First-principles data

[DFT-r2SCAN] hexagonal PdCo (P-6m2), ε_[0001] = -1.5%, uniaxial: cell volume per atom = 13.0 Å3/atom
[DFT-r2SCAN] rhombohedral K2ClBr (R-3m): cell volume per atom = 33.5 Å3/atom